Simulation summary

tetragonal BiLiSe2 in P4mm / LDA / calculated band gap 0.29 eV